First-principles data

1. As4 Ga2 In5 N3 (No. 160): r2SCAN meta-GGA DOS near E_F (about ±0.4 eV) 0.116 states/eV per atom
2. N6 Ti1 W1 Zr4 (No. 99): DFT (PBEsol) DOS near E_F (about ±0.4 eV) 0.423 states/eV per atom
3. Al1 Bi3 Ga2 (No. 25), on the lattice of Ga2AlSb3: r2SCAN meta-GGA DOS near E_F (about ±0.4 eV) 0.044 states/eV per atom
4. N2 V1 W1 (No. 189): HSEsol DOS near E_F (about ±0.4 eV) 0.386 states/eV per atom
5. Y8Si5C (I-4), +1.2% biaxial strain in the (001) plane: HSE06 hybrid DFT DOS near E_F (about ±0.4 eV) 0.268 states/eV per atom, energy relative to the unstrained structure 3.769 meV atom⁻¹, ⟨σ_∥⟩ (tension positive) 2.100 GPa
6. Ca3HfZr2Sb6 (Cm): HSE06 hybrid DFT DOS near E_F (about ±0.4 eV) 0.219 states/eV per atom, energy relative to the composition-weighted average of CaZrSb2 and CaHfSb2 in their R3m forms 0.185 meV atom⁻¹
7. Co4 Ni1 Pd1 Y6 (No. 139): optB88-vdW DOS near E_F (about ±0.4 eV) 0.625 states/eV per atom, degree of spin polarisation around E_F -3.02 %, largest atomic spin magnetic moment 0.851 Bohr magnetons
8. Cd1 Mg1 Sn1 (No. 129), on the lattice of CdMnSn: r2SCAN+rVV10 DOS near E_F (about ±0.4 eV) 0.349 states/eV per atom, max. Γ phonon freq. (computed cell) 290.7 cm^-1
9. hcp Cd: DFT-LDA DOS near E_F (about ±0.4 eV) 0.224 states/eV per atom
10. Fe1 Ga1 Rh2 (No. 123): HISS DOS near E_F (about ±0.4 eV) 0.209 states/eV per atom, degree of spin polarisation around E_F 4.74 %, largest atomic spin magnetic moment 3.680 Bohr magnetons
11. Ba2 Cl5 (No. 72): DFT (PBEsol) DOS near E_F (about ±0.4 eV) 0.208 states/eV per atom, Hill shear modulus 17.40 GPa, Young's modulus (Voigt–Reuss–Hill average) 44.88 GPa, ν_VRH 0.290, polycrystalline longitudinal elastic wave velocity v_l 3.839 km s⁻¹, transverse wave speed c_T in a polycrystalline solid 2.088 km s⁻¹
12. Al1 Ga1 Y1 Zn2 (No. 22): HSE12 DOS near E_F (about ±0.4 eV) 0.183 states/eV per atom, max. Γ phonon freq. (computed cell) 297.8 cm^-1